Calculations on an isolated slab with 7 metal-atom layers built from bulk P21/c HfO2 in the (001) orientation (pristine surface) with r2SCAN+rVV10 (remark: not checked against measurements) yield a surface stress along the cell's 5.09 Å edge (positive if tensile) of 3.15 N/m, a surface stress perpendicular to the cell's 5.09 Å edge (positive if tensile) of 4.36 N/m and a magnitude of the shear surface stress along the cell's 5.09 Å edge of 0.02 N/m. With r²SCAN, we obtain for polar orthorhombic (Pca21) HfO2 with Gd on 12.5% of the cation sites, Si on 6.25% of the cation sites and compensating vacancies on 3.12% of the O sites (stress-free, one quasi-random Hf26Gd4Si2O62 cell, single domain, axis 1 the long one and 3 along the polarization as counted from fluorite) (remark: not checked against measurements; the polar phase is strongly distorted) a piezoelectric constant d31 of -6.4 pm/V, a piezoelectric constant d32 of -2.5 pm/V, a piezoelectric constant d15 of -0.4 pm/V and a piezoelectric constant d24 of 14.9 pm/V. With harmonic transition-state theory on rev-vdW-DF2, we obtain for Mo(CO)* dissociation to Mo* + CO* over the Si-terminated tetragonal MoSi2(112) slab (remark: this method missed its lab check on barriers) a log10 of the forward rate constant in s⁻¹ (200 °C) of -0.3, a log10 of the forward rate constant in s⁻¹ (300 °C) of 1.9, a log10 of the forward rate constant in s⁻¹ (400 °C) of 3.4 and a log10 of the backward rate constant in s⁻¹ (300 °C, per site at unit coverages) of 13.0. Calculations on centrosymmetric orthorhombic (Pbcn) Hf0.5Zr0.5O2 with Ti dopants on 6.25% of the metal sites (Hf15Zr15Ti2O64 SQS supercell, one configuration, matched to the polar phase's (001) plane at -3% biaxial strain, own lowest-energy orientation) with HSE06 on r2SCAN+rVV10 geometries (remark: not checked against measurements) yield an energy relative to the polar Pca21 film of -76.9 meV per formula unit. Calculations on the reaction NH2* + aniline → NHPh* + NH3 on NH2-terminated α-cristobalite SiO2(101) (4.9 NH2/nm²) (lateral cell area 1.63 nm², under 10 Pa of gas) with transition-state theory on optB88-vdW//r2SCAN+rVV10 (remark: r2SCAN+rVV10 missed its lab check on sticking probabilities; the slab has a lower form; the surface is metastable, as it has a lower form) yield a log10 of the net rate per site in s⁻¹, ignoring competing reactions (150 °C) of -9.4, a log10 of the net rate per site in s⁻¹, ignoring competing reactions (250 °C) of -7.8, a log10 of the net rate per site in s⁻¹, ignoring competing reactions (350 °C) of -6.7 and a log10 of the net rate per site in s⁻¹, ignoring competing reactions (450 °C) of -5.9. With PBEsol on r2SCAN geometries, we obtain for a primary knock-on nitrogen atom in silicon nitride (one simulation in a 182-atom β-Si3N4 cell at 0 K, 17.2 eV transferred to an atom outside the threefold axes with 3 bonds to Si, momentum tilted approx. 3° from [-1010] and 55° from the direction of a bonded neighbour, N atom at forward distance 4.1 Å and lateral offset 0.5 Å) (remark: not checked against measurements) a potential energy over the perfect crystal's (at the trajectory's highest frame) of 13.56 eV. With ωB97M-V//ωB97X-D3(BJ), we obtain for the gas-phase dissociative electron attachment e⁻ + SiF2(NEt2) → SiF2⁻ + NEt2 (remark: not checked against measurements) a thermochemical threshold energy at 0 K of 1.61 eV. With HSE06 + Boltzmann transport with a constant relaxation time, we obtain for LiGa (space group No. 227) (at the r2SCAN equilibrium geometry) (remark: the same calculation in r2SCAN missed its lab check on Hall coefficients for a constant mean free path; may not be converged) an ordinary weak-field Hall coefficient at 295 K (negative if electron-like) of 124 ×10⁻¹⁰ m³/C.